DFT results

According to GW (G0W0@PBE), Ga4TeSe3 (space group P3m1, no. 156) has a calculated smallest direct gap of 1.155 eV.
According to HSE06, Al2InBP4 (space group R3m, no. 160) (at the lattice parameters of InAl2BAs4) has a calculated smallest direct gap of 0.871 eV.
At the HSE06@PBE level, ZnSnO2 (space group Pm) shows a calculated smallest direct gap of 2.063 eV.
According to HSE06, ScInAl2O6 (space group P-3m1) (+2% uniaxial strain along [11-20]) has a calculated smallest direct gap of 4.739 eV.
According to HSE06@PBE, GaInY2O6 (space group P-6m2, no. 187) (uniaxial [1-100] strain of -2%) has a calculated smallest direct gap of 4.194 eV.
At the PBE0@PBE level, ZrHfO4 (space group P21, no. 4) (+3.6% equibiaxial strain in (010)) shows a calculated smallest direct gap of 6.565 eV.
According to PBE, orthorhombic PbF2 has a calculated smallest direct gap of 4.563 eV. Experimentally, PbF2 (CaF2 type, Fm-3m) has a band gap of 5.0 eV (approximate).
According to HSE06@PBE, InGaAlP3 (space group P3m1) (-3% biaxial strain in the (0001) plane, other dimensions held) has a calculated smallest direct gap of 2.062 eV.
According to HSE06@PBE, Ga2SeS (space group P63mc) (-0.5% biaxial strain in the (0001) plane) has a calculated smallest direct gap of 2.254 eV.
At the LDA level, a sheet of Ge2SSe (+4% biaxial strain in its plane) shows a calculated smallest direct gap of 1.292 eV.
According to WC, Na3YBr6 (space group Fm-3m) has a calculated smallest direct gap of 3.199 eV.
According to r2SCAN, K2BiAsSnS6 (space group P3, no. 143) (+2% equibiaxial strain in (0001)) has a calculated smallest direct gap of 1.665 eV.